Computed values

Formula	Space group	Method	Remark	Formation energy from the elements [eV/atom]	measured
copper(II) gallate (CuGa₂O₄)	Fd3̄m, No. 227	PBEsol	not the ground state; doubtful: it includes the strain energy of another functional's geometry	-1.51	formation enthalpy -1228 kJ/mol, or -1.8182 eV/atom (298 K)
trivanadium silicide (V₃Si)	P6₃/mmc, No. 194	rSCAN	doubtful: it includes the strain energy of another functional's geometry	-0.33	V3Si (Pm-3n): formation enthalpy -150.62 kJ/mol (298 K)
CrBSnO₅	P3₁21, No. 152	PBE+U	-	-2.02	-
Ga2Al2NP3	Pm	r2SCAN+D3(BJ)	doubtful: it includes the strain energy of another functional's geometry	-0.63	-
NiMn	R3̄m, No. 166	MACE-MPA-0 (machine-learned potential)	-	0.05	-
PtSn₃S₇Se	P3m1, No. 156	rev-vdW-DF2	-	-0.47	-
TiSiC₂	P3m1, No. 156	PBEsol	-	-0.12	-
PtCu	Pm-3m	PET-MAD-S 1.6 (machine-learned potential)	-	-0.13	-